Computed values

RPBE on r2SCAN geometries predicts that the recoil ejection of H from the surface of rearranged form of amorphous HfO2 with F, then modified (added HF: 0.8 per nm²) (primary knock-on atom H, 2.64 Å deeper than the outermost atom, 1 H–O bond to the slab, directed along the normal toward vacuum, 1.19 nm² cell, 0 K) (remark: not checked against measurements; a learned potential made the glass) has an unrelaxed binding energy of H (cost of removal as a neutral atom, all atoms fixed) of 5.11 eV. r²SCAN predicts that the recoil ejection of Cu from the surface of pristine Cu(100) (Cu in the outermost position with 8 Cu–Cu bonds to the surface, given a kick 50° off the outward normal in a randomly chosen open azimuth, supercell area 1.01 nm², 0 K) (remark: this method missed its lab check on differences between elements' cohesive energies) has an unrelaxed binding energy of Cu (cost of removal as a neutral atom, all atoms fixed) of 4.54 eV. r²SCAN gives the recoil ejection of F from the surface of initially bare α-Al2O3(0001), then modified (added HF: 0.7 per nm²) (kick along the outward normal to the F atom, which has 1 F-Al bond to the surface and is outermost, 1.37 nm² cell at 0 K) (remark: not checked against measurements) an unrelaxed binding energy of F (cost of removal as a neutral atom, all atoms fixed) of 7.31 eV. r2SCAN+rVV10 on r2SCAN geometries gives the recoil ejection of SiF from the surface of OH/H-terminated Si(100)-(2×1) (one of each per dimer, all OH on the same side of the row) after replacement of 3.4 OH per nm² by F (center-of-mass impulse on SiF along the outward normal, with its Si atom 1.51 Å below the highest atom and 3 Si-Si bonds to the substrate, cell area 1.18 nm², T = 0 K) (remark: the same calculation in r2SCAN missed its lab check on differences between elements' cohesive energies) a frozen-geometry removal energy E$_{rem}$ of neutral SiF of 6.57 eV.